Simulation summary

Ti2HfCN2 in Imm2; r2SCAN; density of states within about 0.4 eV of the Fermi level: 0.340 states/eV per atom